Calculated properties

* AgAl5Te8 [P-42m]: r2SCAN+rVV10 electron mass (in the ab plane) 0.49 m_e, electron mass (along c) 0.57 m_e
* MoTe2 [P-6m2]: r2SCAN+rVV10 electron mass (in the ab plane) 0.59 m_e, electron mass (along c) 0.74 m_e
* Sr4N2IBr [R-3m]: r2SCAN+rVV10 electron mass (in the ab plane) 0.50 m_e, electron mass (along c) 0.57 m_e
* CaReBr6 [R-3]: r2SCAN+rVV10 electron mass (in the ab plane) 3.9 m_e, electron mass (along c) 3.2 m_e
* K3Ta(O2)4 [I-42m]: r2SCAN meta-GGA electron mass (in the ab plane) 2.9 m_e, electron mass (along c) 0.97 m_e
* Sr(N3)F [P21/m]: r2SCAN meta-GGA electron mass (at 19° from a) 0.83 m_e, electron mass (along b) 2.0 m_e, electron mass (at 19° from the normal to the ab plane) 2.6 m_e
* C10H17N3O5 [P-1]: r2SCAN+rVV10 electron mass (at 7° from b) 4.5 m_e, electron mass (at 10° from the normal to the bc plane) 16 m_e, electron mass (at 20° from c) 32 m_e
* CaIrF6·2H2O [P21/c]: r2SCAN meta-GGA electron mass (along b) 44 m_e
* KTlOs2O8 [C2/m]: r2SCAN meta-GGA electron mass (along b) 6.7 m_e, electron mass (at 17° from c) 10 m_e, electron mass (at 17° from the normal to the bc plane) 14 m_e
* CaBeNbN3 [P21/m]: r2SCAN meta-GGA electron mass (along b) 0.46 m_e, electron mass (at 5° from a) 0.73 m_e, electron mass (at 5° from the normal to the ab plane) 6.2 m_e
* Ba4PdRe2O12 [C2/m]: r2SCAN meta-GGA electron mass (at 13° from c) 2.0 m_e, electron mass (along b) 2.5 m_e, electron mass (at 13° from the normal to the bc plane) 4.0 m_e
* Rb3KMn2Cl8 [P-3m1]: r2SCAN+U+rVV10 electron mass (in the ab plane) 0.52 m_e, electron mass (along c) 0.54 m_e